## SrInBF$_{6}$ (#1), two-dimensional (2D) nanosheet, layer count 2
rVV10 results
cleavage energy E$_{cl}$: 0.29 J/m^2

## Mg3Zr2 (R-3m)
DFT-r2SCAN results
heat of formation: 0.03 eV per atom